First-principles data

## amorphous Ti₀.₅₇La₀.₃₁Al₀.₁₂Ox
r2SCAN+rVV10 results
remark: a learned potential made the glass; this method failed its lab check; its conductivities tend to be low
Allen-Feldman thermal conductivity (100 K): 0.424 W/(m K)
Allen-Feldman thermal conductivity (150 K): 0.608 W/(m K)
Allen-Feldman thermal conductivity (200 K): 0.744 W/(m K)
Allen-Feldman thermal conductivity (250 K): 0.842 W/(m K)
Allen-Feldman thermal conductivity (400 K): 1.00 W/(m K)
Allen-Feldman thermal conductivity (500 K): 1.05 W/(m K)

## amorphous Hf59Al41 oxynitride with 46% N
r2SCAN+rVV10 results
remark: a learned potential made the glass; this method failed its lab check; its conductivities tend to be low
Allen-Feldman thermal conductivity (600 K): 0.936 W/(m K)

## amorphous Sn–Sb–Te (10 at.% Sn, 14 at.% Sb and 76 at.% Te)
r2SCAN+rVV10 results
remark: a learned potential made the glass; this method failed its lab check; its conductivities tend to be low
Allen-Feldman thermal conductivity (100 K): 0.149 W/(m K)
Allen-Feldman thermal conductivity (150 K): 0.155 W/(m K)
Allen-Feldman thermal conductivity (200 K): 0.157 W/(m K)
Allen-Feldman thermal conductivity (250 K): 0.158 W/(m K)
Allen-Feldman thermal conductivity (400 K): 0.159 W/(m K)
Allen-Feldman thermal conductivity (500 K): 0.159 W/(m K)

## amorphous Si₀.₅₉₅N₀.₄₀₅:H (16 at.% H, mass density 2.310 g cm⁻³)
r2SCAN+rVV10 results
remark: a learned potential made the glass; this method failed its lab check; its conductivities tend to be low
Allen-Feldman thermal conductivity (600 K): 0.917 W/(m K)

## amorphous Ga–Ge–Se (25 at.% Ga, 40 at.% Ge and 35 at.% Se)
r2SCAN+rVV10 results
remark: a learned potential made the glass; this method failed its lab check; its conductivities tend to be low
Allen-Feldman thermal conductivity (100 K): 0.246 W/(m K)
Allen-Feldman thermal conductivity (150 K): 0.273 W/(m K)
Allen-Feldman thermal conductivity (200 K): 0.284 W/(m K)
Allen-Feldman thermal conductivity (250 K): 0.290 W/(m K)
Allen-Feldman thermal conductivity (400 K): 0.297 W/(m K)
Allen-Feldman thermal conductivity (500 K): 0.299 W/(m K)

## amorphous Si–Te (37 at.% Si and 63 at.% Te)
r2SCAN+rVV10 results
remark: a learned potential made the glass; this method failed its lab check; its conductivities tend to be low
Allen-Feldman thermal conductivity (600 K): 0.125 W/(m K)

## amorphous aluminum-titanium-oxygen (25 at.% Al, 12.5 at.% Ti and 62.5 at.% O)
r2SCAN+rVV10 results
remark: a learned potential made the glass; this method failed its lab check; its conductivities tend to be low
Allen-Feldman thermal conductivity (100 K): 0.539 W/(m K)
Allen-Feldman thermal conductivity (150 K): 0.847 W/(m K)
Allen-Feldman thermal conductivity (200 K): 1.08 W/(m K)
Allen-Feldman thermal conductivity (250 K): 1.26 W/(m K)
Allen-Feldman thermal conductivity (400 K): 1.55 W/(m K)
Allen-Feldman thermal conductivity (500 K): 1.65 W/(m K)

## amorphous Al₀.₅₁Si₀.₂₅Zr₀.₂₄Ox
r2SCAN+rVV10 results
remark: a learned potential made the glass; this method failed its lab check; its conductivities tend to be low
Allen-Feldman thermal conductivity (600 K): 1.23 W/(m K)

## amorphous Hf₀.₇Zr₀.₂Al₀.₁Ox
r2SCAN+rVV10 results
remark: a learned potential made the glass; this method failed its lab check; its conductivities tend to be low
Allen-Feldman thermal conductivity (600 K): 1.05 W/(m K)

## amorphous Hf31Al30Ti21Y18 oxide
r2SCAN+rVV10 results
remark: a learned potential made the glass; this method failed its lab check; its conductivities tend to be low
Allen-Feldman thermal conductivity (100 K): 0.403 W/(m K)
Allen-Feldman thermal conductivity (150 K): 0.593 W/(m K)
Allen-Feldman thermal conductivity (200 K): 0.739 W/(m K)
Allen-Feldman thermal conductivity (250 K): 0.848 W/(m K)
Allen-Feldman thermal conductivity (400 K): 1.03 W/(m K)
Allen-Feldman thermal conductivity (500 K): 1.08 W/(m K)

## amorphous Si₀.₅₃B₀.₃₆Zr₀.₁₁Ox
r2SCAN+rVV10 results
remark: a learned potential made the glass; the cells have voids; this method failed its lab check; its conductivities tend to be low
Allen-Feldman thermal conductivity (100 K): 0.377 W/(m K)
Allen-Feldman thermal conductivity (150 K): 0.506 W/(m K)
Allen-Feldman thermal conductivity (200 K): 0.597 W/(m K)
Allen-Feldman thermal conductivity (250 K): 0.665 W/(m K)
Allen-Feldman thermal conductivity (400 K): 0.792 W/(m K)
Allen-Feldman thermal conductivity (500 K): 0.842 W/(m K)

## amorphous Si68H20N12 at 2.341 g/cm³
r2SCAN+rVV10 results
remark: a learned potential made the glass; this method failed its lab check; its conductivities tend to be low
Allen-Feldman thermal conductivity (600 K): 0.711 W/(m K)

## amorphous Si38Hf36La26 oxide
r2SCAN+rVV10 results
remark: a learned potential made the glass; this method failed its lab check; its conductivities tend to be low
Allen-Feldman thermal conductivity (600 K): 0.715 W/(m K)

## amorphous Ge–Si–As–Te (12 at.% Ge, 26 at.% Si, 14 at.% As and 48 at.% Te)
r2SCAN+rVV10 results
remark: a learned potential made the glass; this method failed its lab check; its conductivities tend to be low
Allen-Feldman thermal conductivity (600 K): 0.133 W/(m K)

## amorphous Ge28Te62Se10
r2SCAN+rVV10 results
remark: a learned potential made the glass; this method failed its lab check; its conductivities tend to be low
Allen-Feldman thermal conductivity (600 K): 0.130 W/(m K)

## amorphous Ga₀.₃₂Si₀.₂₈W₀.₂Zn₀.₂Ox
r2SCAN+rVV10 results
remark: a learned potential made the glass; this method failed its lab check; its conductivities tend to be low
Allen-Feldman thermal conductivity (600 K): 0.662 W/(m K)

## amorphous Ti10Te90 oxide
r2SCAN+rVV10 results
remark: a learned potential made the glass; this method failed its lab check; its conductivities tend to be low
Allen-Feldman thermal conductivity (100 K): 0.294 W/(m K)
Allen-Feldman thermal conductivity (150 K): 0.379 W/(m K)
Allen-Feldman thermal conductivity (200 K): 0.439 W/(m K)
Allen-Feldman thermal conductivity (250 K): 0.482 W/(m K)
Allen-Feldman thermal conductivity (400 K): 0.554 W/(m K)
Allen-Feldman thermal conductivity (500 K): 0.577 W/(m K)

## amorphous hafnium silicon oxide (Si/(Hf+Si) = 0.27)
r2SCAN+rVV10 results
remark: a learned potential made the glass; this method failed its lab check; its conductivities tend to be low
Allen-Feldman thermal conductivity (600 K): 0.823 W/(m K)

## amorphous Ga–Se (24 at.% Ga and 76 at.% Se)
r2SCAN+rVV10 results
remark: a learned potential made the glass; this method failed its lab check; its conductivities tend to be low
Allen-Feldman thermal conductivity (100 K): 0.139 W/(m K)
Allen-Feldman thermal conductivity (150 K): 0.148 W/(m K)
Allen-Feldman thermal conductivity (200 K): 0.152 W/(m K)
Allen-Feldman thermal conductivity (250 K): 0.154 W/(m K)
Allen-Feldman thermal conductivity (400 K): 0.156 W/(m K)
Allen-Feldman thermal conductivity (500 K): 0.157 W/(m K)

## amorphous In57Ga24Sn19 oxide
r2SCAN+rVV10 results
remark: a learned potential made the glass; this method failed its lab check; its conductivities tend to be low
Allen-Feldman thermal conductivity (100 K): 0.448 W/(m K)
Allen-Feldman thermal conductivity (150 K): 0.592 W/(m K)
Allen-Feldman thermal conductivity (200 K): 0.692 W/(m K)
Allen-Feldman thermal conductivity (250 K): 0.761 W/(m K)
Allen-Feldman thermal conductivity (400 K): 0.867 W/(m K)
Allen-Feldman thermal conductivity (500 K): 0.899 W/(m K)

## amorphous hafnium titanium silicon oxide (Ti/(Hf+Ti+Si) = 0.31, Si/(Hf+Ti+Si) = 0.1)
r2SCAN+rVV10 results
remark: a learned potential made the glass; this method failed its lab check; its conductivities tend to be low
Allen-Feldman thermal conductivity (600 K): 0.988 W/(m K)

## amorphous Ga₀.₆₆Zn₀.₁₈In₀.₀₈Sn₀.₀₈Ox
r2SCAN+rVV10 results
remark: a learned potential made the glass; this method failed its lab check; its conductivities tend to be low
Allen-Feldman thermal conductivity (100 K): 0.465 W/(m K)
Allen-Feldman thermal conductivity (150 K): 0.613 W/(m K)
Allen-Feldman thermal conductivity (200 K): 0.712 W/(m K)
Allen-Feldman thermal conductivity (250 K): 0.780 W/(m K)
Allen-Feldman thermal conductivity (400 K): 0.887 W/(m K)
Allen-Feldman thermal conductivity (500 K): 0.920 W/(m K)

## amorphous Ge₀.₅Ta₀.₅Ox
r2SCAN+rVV10 results
remark: a learned potential made the glass; this method failed its lab check; its conductivities tend to be low
Allen-Feldman thermal conductivity (100 K): 0.350 W/(m K)
Allen-Feldman thermal conductivity (150 K): 0.454 W/(m K)
Allen-Feldman thermal conductivity (200 K): 0.523 W/(m K)
Allen-Feldman thermal conductivity (250 K): 0.573 W/(m K)
Allen-Feldman thermal conductivity (400 K): 0.660 W/(m K)
Allen-Feldman thermal conductivity (500 K): 0.690 W/(m K)

## amorphous arsenic-selenium-sulfur (20 at.% As, 40 at.% Se and 40 at.% S)
r2SCAN+rVV10 results
remark: a learned potential made the glass; this method failed its lab check; its conductivities tend to be low
Allen-Feldman thermal conductivity (100 K): 0.123 W/(m K)
Allen-Feldman thermal conductivity (150 K): 0.129 W/(m K)
Allen-Feldman thermal conductivity (200 K): 0.132 W/(m K)
Allen-Feldman thermal conductivity (250 K): 0.133 W/(m K)
Allen-Feldman thermal conductivity (400 K): 0.135 W/(m K)
Allen-Feldman thermal conductivity (500 K): 0.135 W/(m K)